{"formula": "wurtzite GaN", "case": "boron–iron complex (B_Ga–Fe_Ga), charge 0, C1 symmetry, local vibrational mode: the 7th highest of 7, in a phonon gap", "xc": "DFT (r2SCAN)", "remark": "its lab check passed, but had no case like this", "harmonic vibrational frequency shift on substituting ¹⁰B for the defect's ¹¹B [cm⁻¹]": 4.2}